## YAsTe (space group P4/nmm), under 4.5 GPa pressure
DFT (r2SCAN) results
density of states N(E) averaged over approximately E$_{F}$ ± 0.2 eV: 0.324 states/eV per atom

## Cs$_{2}$MgCdP$_{2}$ (space group P$\bar{4}$m2)
hybrid DFT (HSE06) results
lattice parameter a: 4.516 Å
unit cell dimension c: 8.818 Å
density ρ: 4.289 g/cm3
mean distance to the closest neighbouring atom: 2.980 Å
average distance d$_{avg}$ from P to the 4 nearest atoms: 2.688 Å